| Compound | Symmetry | Case | Functional | Result |
|---|---|---|---|---|
| B4 Ca2 Ni1 Rh4 | Fmmm | Au_Rh center (site 1 of 2), 1/12 substitution | r2SCAN+rVV10 | electronic density of states near the Fermi level (within about 0.4 eV) 0.204 states/eV per atom |
| Cd1 N3 O6 Tl1 | R3 | Se_O center (site 1 of 2), 4.17% Se-doped | HSE06 | a 7.855 angstrom; lattice parameter c 9.402 angstrom; d_avg (doped site to nearest atom) 1.840 angstrom; lattice volume change on a per-atom basis 4.337 % |